First-principles data

| formula | method | result |
|---|---|---|
| trigonal magnesium chloride (0001)/hexagonal gallium(II) sulfide (0001) interface, coincidence cell 2 | r²SCAN+rVV10 with HSE06 band edges | valence band offset (MgCl2 relative to GaS) -2.88 eV; conduction band offset (MgCl2 relative to GaS) 1.84 eV |
| F-43m ZnS(110) on R-3m Sr3V2O8(01-12) | r²SCAN+rVV10 with HSE06 band edges | valence band offset (ZnS relative to Sr3V2O8) 2.31 eV; conduction band offset (ZnS relative to Sr3V2O8) 0.477 eV |
| Fd-3m MgAl2O4(110) on Pnma SrHfO3(001) | r²SCAN+rVV10 with HSE06 band edges | valence band offset (MgAl2O4 relative to SrHfO3) -0.290 eV; conduction band offset (MgAl2O4 relative to SrHfO3) 1.24 eV |
| Pm-3m KMgF3(100) on R-3m Ba3P2O8(0001) | r²SCAN+rVV10 with HSE06 band edges | valence band offset (KMgF3 relative to Ba3P2O8) -2.01 eV; conduction band offset (KMgF3 relative to Ba3P2O8) 0.728 eV |